Calculated properties

According to r²SCAN+U, Mg2Ni2Ta2O9 (magnesium nickel tantalum oxide) (No. 165) has a net magnetic moment μ of 0.0 μB per atom. According to r²SCAN+rVV10, Ag7Te3S (No. 8) has a net magnetic moment μ of 0.0 μB per atom. According to r²SCAN+U, BaCo(PO4)F (No. 19) has a net magnetic moment μ of 0.0 μB per atom. At the r²SCAN+rVV10 level, Ga2SiTe (No. 122) shows a net magnetic moment μ of 0.0 μB per atom. At the r2SCAN level, Ag2MnSnS4 (Pmn21) shows a net magnetic moment μ of 0.0 μB per atom. According to r2SCAN, K3ScV2O8 (potassium scandium vanadium oxide) (No. 164) has a net magnetic moment μ of 0.0 μB per atom. According to r²SCAN+rVV10, Ba2TiS4 (Pnma) has a net magnetic moment μ of 0.0 μB per atom. At the r2SCAN level, ferroelectric LiNbO3 (R3c) shows a net magnetic moment μ of 0.0 μB per atom. At the r2SCAN level, Sc6In2N (scandium indium nitride) (No. 225) (remark: the magnetic order is undecided) shows a net magnetic moment μ of 0.2 μB per atom. According to r2SCAN, Ga3Te2S2 (No. 12) has a net magnetic moment μ of 0.0 μB per atom. At the r2SCAN level, kappa-Hf9W4Fe (remark: the magnetic order is undecided) shows a net magnetic moment μ of 0.0 μB per atom. According to r2SCAN, Al2Ir2O7 (aluminum iridium oxide) (No. 119) (remark: the magnetic order is undecided) has a net magnetic moment μ of 0.2 μB per atom. According to HSE06+D3, GaAl(PO4)2 (No. 5) has a net magnetic moment μ of 0.0 μB per atom. According to r2SCAN, Ag2CdZn3Ga2Se8 (P1) has a net magnetic moment μ of 0.0 μB per atom. According to HSE06+D3, Cd3ZnTe4 (cadmium zinc telluride) (No. 121) has a net magnetic moment μ of 0.0 μB per atom. According to r2SCAN, Er2Ir3Sn5 intermetallic (No. 36) (remark: 4f moments left out) has a net magnetic moment μ of 0.0 μB per atom.